Calculated properties

Calculations on interfacial Ga in the Cu(111)/Ta-TaN(0001) coincidence interface (Ta-terminated TaN, WC structure type) (one impurity atom per 0.66 nm², near-coincidence match of 4:3 surface cells, in-plane rotation 30°, misfit accommodated by straining TaN -0.6% and -0.6%) with RPBE (remark: not checked against measurements; an idealized interface, with no sites tried inside the TaN) yield a segregation energy from a substitutional site in bulk Cu (negative if bound) (most stable site) of -0.22 eV.
Calculations on the Cu(111)/bcc Ta(110) CSL heterointerface containing Nb (solute coverage 1 atom per 0.78 nm², 14:10 coincidence cell, 10.2° rotation, Ta strained 3.1% and -2.7%) with DFT-r2SCAN (remark: not checked against measurements; an idealized interface, with no sites tried inside the Ta) yield a segregation energy from a substitutional site in bulk Cu (negative if bound) (most stable site) of -0.82 eV.
Calculations on Ga at the Cu(111)/TiN(111) coincidence interface with Ti-terminated TiN (one impurity atom per 0.66 nm², near-coincidence match of 4:3 surface cells, in-plane rotation 30°, misfit accommodated by straining TiN -2.4% and -2.4%) with RPBE (remark: not checked against measurements; an idealized interface, with no sites tried inside the TiN) yield a segregation energy from a substitutional site in bulk Cu (negative if bound) (most stable site) of -0.28 eV.
Calculations on Hf at the fcc Cu Σ13 (320)[001] symmetric tilt boundary (Cu substitutional site, 1.7 Å off the boundary plane, 1 solute/0.69 nm²) with DFT-r2SCAN (remark: this method missed its lab check) yield a segregation energy from a substitutional site in bulk Cu (negative if bound) of -0.66 eV.
Calculations on Se segregated to the coincidence interface between Cu(111) and Ru(0001) (most compressed Cu site, 0.72 nm² per solute atom, 13:12 surface-cell supercell match, 16.1° in-plane twist, strain of -2.7% and -2.7% applied to Ru) with DFT-r2SCAN (remark: not checked against measurements; an idealized interface, with no sites tried inside the Ru) yield a segregation energy from a substitutional site in bulk Cu (negative if bound) of 0.04 eV.
Calculations on Ta segregated to the coincidence interface between Cu(111) and Ti(0001) (solute coverage 1 atom per 0.66 nm², 4:3 coincidence cell, 30° rotation, Ti strained -0.6% and -0.6%) with DFT-PBEsol (remark: not checked against measurements; an idealized interface, with no sites tried inside the Ti) yield a segregation energy from a substitutional site in bulk Cu (negative if bound) (most stable site) of -0.39 eV.
Calculations on Mo at the coincidence-lattice interface between Cu(111) and Si-terminated 3C-SiC(111) (one impurity atom per 0.72 nm², near-coincidence match of 13:9 surface cells, in-plane rotation 13.9°, misfit accommodated by straining SiC -1.4% and -1.4%) with DFT-r2SCAN (remark: not checked against measurements; an idealized interface, with no sites tried inside the SiC) yield a segregation energy from a substitutional site in bulk Cu (negative if bound) (most stable site) of -1.28 eV.
With RPBE, we obtain for Sn segregated to the coincidence interface between Cu(111) and W(110) (solute coverage 1 atom per 1.11 nm², 10:8 coincidence cell, 5.3° rotation, W strained -0.3% and -2.3%) (remark: not checked against measurements; an idealized interface, with no sites tried inside the W) a segregation energy from a substitutional site in bulk Cu (negative if bound) (most stable site) of -0.35 eV.
Calculations on La at the coincidence interface of Cu(111) with β-Si3N4(0001) (one solute atom per 0.50 nm², matched at 9:1 surface cells, rotated by 0°, Si3N4 strained by -0.3% and -0.3%) with DFT-r2SCAN (remark: not checked against measurements; an idealized interface, with no sites tried inside the Si3N4) yield a segregation energy from a substitutional site in bulk Cu (negative if bound) (most stable site) of -3.28 eV.
Calculations on argon at the commensurate interface between Cu(111) and the Ta-terminated (0001) surface of trigonal Ta₂N (substitutional at the most loosely packed Cu site, 0.72 nm² per solute, 13:9 supercell matching, rotation 13.9°, in-plane strain in Ta₂N of -1.2% and -1.2%) with DFT-r2SCAN (remark: not checked against measurements; an idealized interface, with no sites tried inside the Ta2N) yield a segregation energy from a substitutional site in bulk Cu (negative if bound) of 0.42 eV.